Computed values

| compound | space group | case | functional | remark | result |
|---|---|---|---|---|---|
| amorphous oxide with a metal composition of In:Ga:Zn = 2:1:3 | - | O atom (bonded to 2 In, 1 Ga and 1 Zn; to 2 In and 1 Zn without the defect; 3.67 Å from the defect) at interstitial H (charge -1; as H on metal; nearest metals Zn at 1.5 Å, Zn at 1.8 Å, Zn at 1.9 Å, Zn at 2.9 Å and Zn at 3.4 Å) | r²SCAN | such values missed their lab check; a learned potential made the glass; usually not the lowest form at this charge; includes a lasting rearrangement of the glass | ¹⁷O quadrupolar coupling constant C_Q -1.10 MHz; ηQ 0.76 |
| dissociation of SiCl₄* into SiCl₃* and Cl* on the Si-terminated (112) surface of tetragonal MoSi₂ precovered with 16.9 Si/nm² | - | 1.24 nm² of surface per periodic cell | harmonic transition-state theory on rev-vdW-DF2 | this method missed its lab check on clean surfaces' barriers; the surface itself rearranges; the layer rearranges into a lower form than its reference; the layer has a lower arrangement that the search missed; counts from the reactant's rearranged layer; DFT didn't follow the whole path; may be too fast, as any rise to the separated fragments isn't counted | lg(k_fwd/s⁻¹) at 200 °C 8.1; lg(k_fwd/s⁻¹) at 300 °C 8.8; lg(k_fwd/s⁻¹) at 400 °C 9.3 |
| MgO | Fm-3m | Be migration by the vacancy mechanism, path: the lowest for long-range travel, on Mg's site, paired with a vacancy of Mg, charge -2 | r²SCAN | a rival form or path lies close; not checked against measurements | ΔVm (> 0 if the migration barrier rises under compression) 4.4 Å³; strain derivative of the migration barrier for biaxial strain in the (001) plane (tensile positive), minimum over orientations -101 meV/%; strain derivative of the migration barrier for biaxial strain in the (001) plane (tensile positive), maximum over orientations -38 meV/%; smallest signed change in migration barrier per unit tensile strain over all orientations, uniaxial stress along [110] -142 meV/%; maximum strain derivative of the migration barrier over orientations, uniaxial stress along [110] (tensile strain positive) 46 meV/% |
| amorphous InGaZnO₄ surface model (OH coverage = 6.9 nm⁻²) | - | band of the O-H stretch of OH bonded to Ga and Hf (one mode per cell) at the reacting site after the step O-H* + HfCl4 → O-HfCl3* + HCl, cell covering 1.2 square nanometres | rev-vdW-DF2 | such values missed their lab check in r2SCAN+rVV10; one small patch, and a learned potential made the glass; the product may have lower forms | harmonic frequency 3632 1/cm |